First-principles data

TaS2 in R-3m, Ru substituting for Ta, 1 in 8 by PET-OMAD-S (machine-learned potential) (remark: doubtful: it includes the strain energy of another functional's geometry) -> substitution energy 1.51 eV